Q: What does r2SCAN give for HfSn3O8 [Cmmm, orthorhombic]?
A: The atomic volume is 12.2 A^3/atom.